Calculated properties

| Compound | Case | Method | Remark | Result |
|---|---|---|---|---|
| a-SiO2 (4.1 OH/nm²) | band of the rock of CH3 bonded to C (mixed with the N-C stretch of CH2 bonded to C and N; C-C stretch of CH3 bonded to C; the 2nd highest in wavenumber of 3 such; one mode per cell) at the reacting site before the step O-H* + O-Hf(NEtMe)3* → (O)2Hf(NEtMe)2* + HNEtMe (earlier: Hf(NEtMe)4 binds at O-H and loses NEtMe as HNEtMe), simulation cell of 1.5 nm² | r2SCAN+rVV10 | one small patch, and a learned potential made the glass | share of the assigned vibration in the band 20 % |
| pristine (-111) facet of m-HfO2 | surface Hf atom (bonded to 6 O, and to O of the adsorbate; 1.1 Å below the adsorbate-free surface's top heavy atom; one of 3 alike) beside intact adsorbed W(CO)6, areal coverage of 0.76 per square nanometer | PBEsol ΔSCF on r2SCAN+rVV10 geometries | its lab check passed, but had no case like this; less sure for a transition metal in a compound | hafnium 4f7/2 core-electron binding energy shift (ΔCEBE) from the same level in the substrate 0.16 eV |